CuAu-I InAlAs2, neutral As vacancy (VAs), 32-atom supercell by PBE -> average outward displacement of the defect's nearest neighbors -0.115 Å, maximum host-atom displacement Δr_max 0.558 Å
zirconium tantalum carbide ZrTa5C6 (space group P-3m1), neutral C vacancy (VC) (site 3 of 3), 36-atom supercell by r2SCAN -> average outward displacement of the defect's nearest neighbors 0.109 Å, maximum host-atom displacement Δr_max 0.123 Å
Heusler Ni2TiAl, neutral Ti vacancy (VTi), 32-atom supercell by PBEsol -> average outward displacement of the defect's nearest neighbors 0.033 Å, maximum host-atom displacement Δr_max 0.049 Å
Sr4Au4AsPBi2 (space group Imm2), neutral P-on-Au antisite (PAu) (next to 2 As and 1 P), 24-atom supercell by PBEsol -> average outward displacement of the defect's nearest neighbors 0.177 Å, maximum host-atom displacement Δr_max 0.236 Å
Ta4CN (space group P-3m1), neutral C-on-N antisite (CN), 24-atom supercell by PBEsol -> average outward displacement of the defect's nearest neighbors -0.001 Å, maximum host-atom displacement Δr_max 0.008 Å
magnesium copper oxide MgCuO2 (space group I41/amd), neutral Cu vacancy (VCu), 32-atom supercell by LDA -> average outward displacement of the defect's nearest neighbors 0.163 Å, maximum host-atom displacement Δr_max 0.183 Å
lithium silicide Li15Si4 (space group I-43d), neutral Li vacancy (VLi) (12-fold site), 38-atom supercell by PBEsol -> average outward displacement of the defect's nearest neighbors -0.064 Å, maximum host-atom displacement Δr_max 0.161 Å
Au, neutral monovacancy (VAu), 27-atom supercell by PBE -> average outward displacement of the defect's nearest neighbors -0.058 Å, maximum host-atom displacement Δr_max 0.058 Å
Ga3AlN4 (space group Cm), neutral Al vacancy (site 1 of 2), 32-atom cell by PBE -> average outward displacement of the defect's nearest neighbors 0.271 Å, maximum host-atom displacement Δr_max 0.294 Å
rhombohedral B4C, neutral C vacancy (VC) (2-fold site), 30-atom supercell by PBEsol -> average outward displacement of the defect's nearest neighbors 0.249 Å, maximum host-atom displacement Δr_max 0.249 Å
La2NCl3 (space group Ibam), neutral Cl-on-N antisite (ClN), 24-atom supercell by PBEsol -> average outward displacement of the defect's nearest neighbors 0.450 Å, maximum host-atom displacement Δr_max 0.620 Å
tantalum tungsten carbide TaWC2 (space group Pmm2), neutral C vacancy (VC) (next to 4 Ta and 2 W), 32-atom supercell by r2SCAN -> average outward displacement of the defect's nearest neighbors 0.041 Å, maximum host-atom displacement Δr_max 0.043 Å
Ti-Nb-Ru-Al compound TiNbRu4Al2 (space group R-3m), neutral Ru-on-Al antisite (RuAl), 32-atom supercell by PBEsol -> average outward displacement of the defect's nearest neighbors -0.007 Å, maximum host-atom displacement Δr_max 0.027 Å
InHF2 (space group P4/mmm), neutral F vacancy (VF), 32-atom supercell by PBE -> average outward displacement of the defect's nearest neighbors 0.050 Å, maximum host-atom displacement Δr_max 0.350 Å
Ga2Te2S (space group Cc), neutral Ga vacancy (VGa) (next to 2 S and 2 Te), 40-atom supercell by PBE -> average outward displacement of the defect's nearest neighbors -0.196 Å, maximum host-atom displacement Δr_max 1.363 Å
ZnGeN2 (space group R3m), neutral Zn vacancy (VZn), 28-atom supercell by PBE -> average outward displacement of the defect's nearest neighbors 0.032 Å, maximum host-atom displacement Δr_max 0.090 Å
2H-SiC (space group P63mc), neutral C-on-Si antisite (CSi), 36-atom supercell by PBEsol -> average outward displacement of the defect's nearest neighbors -0.214 Å, maximum host-atom displacement Δr_max 0.215 Å
tantalum niobium nitride Ta3Nb5N8 (space group Pm), neutral N vacancy (VN) (site 2 of 4), 32-atom supercell by PBEsol -> average outward displacement of the defect's nearest neighbors -0.006 Å, maximum host-atom displacement Δr_max 0.041 Å
Ba2SrTi3O9 (space group P4mm), neutral O vacancy (site 3 of 6), 30-atom cell by LDA -> average outward displacement of the defect's nearest neighbors 0.108 Å, maximum host-atom displacement Δr_max 0.119 Å
scandium aluminum nitride ScAlN2 (space group P3m1), neutral Al vacancy (VAl), 36-atom supercell by PBEsol -> average outward displacement of the defect's nearest neighbors 0.309 Å, maximum host-atom displacement Δr_max 0.395 Å
tantalum niobium nitride Ta2Nb3N5 (space group P-6m2), neutral Nb vacancy (VNb) (site 1 of 2), 40-atom supercell by r2SCAN -> average outward displacement of the defect's nearest neighbors 0.074 Å, maximum host-atom displacement Δr_max 0.159 Å
tin silicide SnSi7 (space group Cmm2), neutral Si vacancy (VSi) (site 2 of 5), 24-atom supercell by PBEsol -> average outward displacement of the defect's nearest neighbors -0.422 Å, maximum host-atom displacement Δr_max 1.975 Å
MgCu2GeTe4 (space group I-4), neutral Cu vacancy (VCu) (site 1 of 2), 32-atom supercell by PBEsol -> average outward displacement of the defect's nearest neighbors -0.123 Å, maximum host-atom displacement Δr_max 0.141 Å
silver aluminum gallium telluride Ag2AlGaTe4 (space group I-4), neutral Al vacancy (VAl), 32-atom supercell by r2SCAN -> average outward displacement of the defect's nearest neighbors -0.155 Å, maximum host-atom displacement Δr_max 0.205 Å
Ti-Ta-Al compound Ti2TaAl5 (space group P4/mmm), neutral Ta vacancy (VTa), 32-atom supercell by PBEsol -> average outward displacement of the defect's nearest neighbors -0.035 Å, maximum host-atom displacement Δr_max 0.053 Å
barium zirconium tin oxide Ba3ZrSn2O9 (space group P4/mmm), neutral Sn vacancy (VSn), 30-atom supercell by PBEsol -> average outward displacement of the defect's nearest neighbors 0.057 Å, maximum host-atom displacement Δr_max 0.148 Å
hafnium tin selenide HfSnSe4 (space group P-3m1), neutral Hf-on-Sn antisite (HfSn), 24-atom supercell by PBE+D3(BJ) -> average outward displacement of the defect's nearest neighbors -0.032 Å, maximum host-atom displacement Δr_max 0.040 Å
scandium indium aluminum nitride Sc3InAlN5 (space group R3m), neutral Al-on-Sc antisite (AlSc) (site 3 of 3), 30-atom supercell by PBE -> average outward displacement of the defect's nearest neighbors -0.087 Å, maximum host-atom displacement Δr_max 0.120 Å
Ta6CN2 (space group P312), neutral N vacancy (VN) (site 1 of 2), 27-atom supercell by PBEsol -> average outward displacement of the defect's nearest neighbors 0.008 Å, maximum host-atom displacement Δr_max 0.028 Å
iridium platinum oxide IrPtO4 (space group P-3m1), neutral Pt vacancy (VPt), 24-atom supercell by PBE+D3(BJ) -> average outward displacement of the defect's nearest neighbors 0.171 Å, maximum host-atom displacement Δr_max 0.191 Å
magnesium zinc oxide Mg3ZnO4 (space group Pm-3m), neutral Zn-on-Mg antisite (ZnMg), 32-atom supercell by PBEsol -> average outward displacement of the defect's nearest neighbors 0.020 Å, maximum host-atom displacement Δr_max 0.024 Å
Ba4Nb2O9 (space group P63/m), neutral Ba vacancy (site 1 of 3), 30-atom cell by PBEsol -> average outward displacement of the defect's nearest neighbors 0.108 Å, maximum host-atom displacement Δr_max 0.242 Å